Q: What does r2SCAN give for F at a Σ = 19 (116)[1-10] symmetric tilt GB in body-centred cubic Mo (most stable site, one solute atom per 0.61 nm²)?
A: The smallest F-Mo spacing around the F solute is 2.21 Å, the F solute charge from Bader analysis is -0.83 e and the Voronoi cell volume of the F solute is 14.7 Å3.